Crystal; Space group; Method; Y 4d PDOS per atom integrated over occupied states; In 5s PDOS per atom integrated over occupied states; Indium 5s band centre (filled states only, valence band top at zero) [eV]; In 5p PDOS per atom integrated over occupied states; Te 5s PDOS per atom integrated over occupied states; Tellurium 5s band centre (filled states only, valence band top at zero) [eV]
YInTe2; P3m1; r²SCAN+rVV10; 1.9; 1.9; -4.15; 1.0; 1.7; -11.11